Simulation summary

With DFT-PBEsol, we obtain for As2 O6 Pb1 in P-31m a density of 6.538 g/cm³, a mean distance to the nearest neighbour of 1.932 Å, a lattice constant a of 4.925 Å, a lattice constant c of 5.478 Å and a mean distance from the Pb site to its 6 nearest neighbours of 2.537 Å. In the lab, it shows a density of 6.42 g/cm³ (288 K) and a = 4.87, c = 5.49 Å (PbSb2O6 type). With DFT (r2SCAN), we obtain for ZrCuSn in P63mc a density of states within about 0.2 eV of the Fermi level of 0.349 states/eV per atom, a Drude plasma energy (mean over directions) of 2.856 eV, a Drude plasma energy (in the basal plane) of 1.816 eV, a Drude plasma energy (along c) of 4.228 eV, a resistivity times mean free path, ρλ (mean over directions) of 24.73 10⁻¹⁶ Ω m² and a resistivity times mean free path, ρλ (in the basal plane) of 57.60 10⁻¹⁶ Ω m². Calculations on ZnSiN2 (zinc silicon nitride) in R-3m (under uniaxial strain of +1% in the [11-20] direction, other dimensions fixed) with HSE06+BSE yield a refractive index at 589 nm with excitons of 2.536. Experimentally, ZnSiN2 (Pna21) has a refractive index of 2.18 (film, at 676.4 nm, in the basal plane, TM guided mode, assumed to be n_y). Calculations on K2Ca2IBr5 in P1 with DFT-PBEsol yield an electron effective mass of 0.36 electron masses. Calculations on Si1 Ti1 W1 in I4mm with vdW-DF2 yield a formation energy of -0.1 eV per atom. With hybrid DFT (HSE06), we obtain for S1 Te3 Zn4 in Amm2 a calculated band gap of 1.5 eV. Calculations on Cd2Sn2S3Te in Amm2 with r2SCAN+rVV10 (remark: doubtful: it relaxed to a cell whose proportions differ from the given one's by over 8%) yield a density of states within about 0.2 eV of the Fermi level of 0.069 states/eV per atom. With DFT (r2SCAN), we obtain for Ba1 F6 Te1 in Fm-3m a formation energy of -2.9 eV per atom. Calculations on Co9 Ta2 Ti1 in P-3m1 with hybrid DFT (HSE06) yield a volume of 11 Å³ per atom. Calculations on RuPt5Al6 in C2/m with DFT-PBEsol (remark: doubtful: it relaxed to a cell whose proportions differ from the given one's by over 8%) yield a volume of 14 Å³ per atom. Calculations on Li4 S4 Ti1 in I-42m with DFT (r2SCAN) yield a volume of 21 Å³ per atom. With HSE12, we obtain for La2NiC2 in I4/mmm a volume of 19 Å³ per atom. With LDA (VWN), we obtain for Bi1 Cu3 Mg2 in R-3m a density of states within about 0.2 eV of the Fermi level of 0.378 states/eV per atom. With PET-OMat-S (machine-learned potential), we obtain for Ti2IrNi3 in R-3m (remark: without LO-TO splitting) a highest zone-center phonon of 395 cm⁻¹. With r2SCAN+D3(BJ), we obtain for Ge2 S1 Te3 in Cm a lowest optical phonon at the zone centre (negative if imaginary) of 48.19 cm⁻¹. With DFT (r2SCAN), we obtain for Al3 Cu2 Ir1 in Cmmm an electron-phonon coupling constant λ of 0.311 and an electrons' mean free path at 300 K of 14.94 nm. Calculations on Ca2Sn2AsP in P4mm with DFT-PBEsol yield a resistivity times mean free path, ρλ (in the basal plane) of 18.78 10⁻¹⁶ Ω m², a resistivity times mean free path, ρλ (along c) of 69.70 10⁻¹⁶ Ω m², a Poisson's ratio (Hill average) of 0.259, a longitudinal speed of sound in a polycrystal of 4.327 km/s, a transverse speed of sound in a polycrystal of 2.469 km/s and an elastic Debye temperature of 277.1 K. With DFT (r2SCAN), we obtain for As2 Ca1 In2 in R-3m (remark: without LO-TO splitting) a highest zone-center phonon of 212 cm⁻¹. Calculations on Au1 Ca1 Si1 Zn2 in I4mm (-1.2% [100] uniaxial strain) with HISS yield a volume of 19 Å³ per atom. Calculations on Ga1 Nb1 in Cmcm with DFT (LDA) yield a volume of 16 Å³ per atom. With DFT-PBEsol, we obtain for In2SnS in I-42d a volume of 31 Å³ per atom. Calculations on TiNb2Mn in Immm with DFT-PBEsol yield a lowest optical phonon at the zone centre (negative if imaginary) of 172.9 cm⁻¹. With DFT (r2SCAN), we obtain for thortveitite (Sc2Si2O7) in C2/m (+1.2% biaxial strain in the (001) plane) a static dielectric constant of 10. Calculations on La2 Mn2 O3 Te2 in I4/mmm (under biaxial strain of -2.4% in the (100) plane, other dimensions fixed) with hybrid DFT (HSE06) yield a magnetic moment of 0.0 μB per atom.